| Crystal | Space group | Functional | Real relative permittivity (n² − k²) at 633 nm | ε2 at 633 nm |
|---|---|---|---|---|
| Sc4Ru2PtSn | No. 166 | DFT (r2SCAN) | 0.07 | 9.9 |